DFT results

When ordered Zr0.5Ti0.5 (10-10) in No. 164 (7.9 Å film) is calculated with PBEsol, the mean nearest-neighbour distance is 2.864 Å, the film thickness (nucleus to nucleus) is 6.322 Å and the shortest interatomic distance is 2.780 Å.
We ran PBEsol on Rh2O3(II)-type Al2O3 (0 1 0) (7.2 Å film) and found that its mean nearest-neighbour distance is 1.836 Å, its film thickness (nucleus to nucleus) is 6.728 Å and its shortest interatomic distance is 1.743 Å.
When TaSiC2 (11-20) in No. 160 (6.4 Å film) is calculated with PBEsol, the mean nearest-neighbour distance is 1.886 Å, the film thickness (nucleus to nucleus) is 4.867 Å and the shortest interatomic distance is 1.796 Å.
When CsCl-type CoFe (1 1 0) (11.9 Å film) is calculated with PBEsol, the mean nearest-neighbour distance is 2.394 Å, the film thickness (nucleus to nucleus) is 9.970 Å and the shortest interatomic distance is 2.328 Å.